Computed values

When ScHfNb2C4 (R-3m) is calculated with DFT (r2SCAN), the formation energy from the elements is -0.8 eV/atom. We ran DFT (r2SCAN) on LiCu2F5 (Cmcm) and found that its formation energy from the elements is -2.1 eV/atom. We ran DFT (r2SCAN) on HfZr27Te26 (Amm2) and found that its formation energy from the elements is -0.9 eV/atom. We ran DFT (r2SCAN) on Ni5SiB (Cc) and found that its formation energy from the elements is -0.3 eV/atom. We ran r²SCANh on LuAl7Te16O44 (P1) and found that its formation energy from the elements is -1.7 eV/atom. We ran r²SCAN+rVV10 on Ag2CdGeTe3Se (P1) and found that its formation energy from the elements is -0.2 eV/atom. When Ti4GeSb2 (I4/mcm) is calculated with DFT (r2SCAN), the formation energy from the elements is -0.6 eV/atom. When CdAl4Sb4S (Cm) is calculated with DFT (r2SCAN), the formation energy from the elements is -0.3 eV/atom. When Hf2Co2Ga (P4/mbm) is calculated with DFT (r2SCAN), the formation energy from the elements is -0.4 eV/atom. We ran r²SCAN+rVV10 on CsMgTl11 (C2/m) and found that its formation energy from the elements is 0.0 eV/atom. We ran r²SCAN+rVV10 on Na2PdF5 (C2/m) and found that its formation energy from the elements is -2.3 eV/atom. We ran DFT (r2SCAN) on Mg2BN2Br (C2/c) and found that its formation energy from the elements is -1.3 eV/atom. When LaPtGe (I41md) is calculated with DFT (PBEsol), the formation energy from the elements is -1.1 eV/atom. When SrHgPb (P63mc) is calculated with r²SCAN+rVV10, the formation energy from the elements is -0.6 eV/atom. We ran hybrid DFT (HSE06) on Ag16Ga8B8TeSe31 (P1) and found that its formation energy from the elements is -0.4 eV/atom. We ran DFT (r2SCAN) on CuGe2P3 (Cc) and found that its formation energy from the elements is -0.1 eV/atom.